Fe5Ni6Ge, (001)-oriented film, slab thickness of about 10 Å, surface indexed in the ordered cell
functional: LDA
density of states within about 0.2 eV of the Fermi level: 0.932 states/eV per atom
spin polarisation near the Fermi level: -51.72 %
largest spin moment on one atom: 2.914 μB